Computed values

cubic ordered AlAs$_{0.5}$Sb$_{0.5}$ in F$\bar{4}$3m, No. 216
functional: DFT-PBEsol
density ρ: 3.995 g/cc
average distance from each atom to its closest neighbor: 2.529 angstrom
unit-cell parameter a: 11.86 angstrom

gray tin (Sn), (001) in-plane biaxial strain of +0.5%
functional: DFT-PBEsol
density ρ: 5.656 g/cc
average distance from each atom to its closest neighbor: 2.829 angstrom
shortest Sn nearest-neighbour distance: 2.829 angstrom
longest Sn–neighbour distance in the first coordination sphere: 2.829 angstrom
strain component in the direction normal to (001): -0.518 %
experiment: unstrained Sn (grey tin (cubic), Fd-3m): density 5.81 g/cm³ (293 K, X-ray lattice constants)